amorphous SiN (atomic ratio Si:N = 81:19, ρ = 2.513 g/cm³)
functional: r2SCAN+rVV10
remark: a learned potential made the glass; this method failed its lab check; its conductivities tend to be low
κAF at 100 K: 0.442 W/(m K)
κAF at 150 K: 0.604 W/(m K)
κAF at 200 K: 0.701 W/(m K)
κAF at 250 K: 0.760 W/(m K)
κAF at 400 K: 0.839 W/(m K)
κAF at 500 K: 0.861 W/(m K)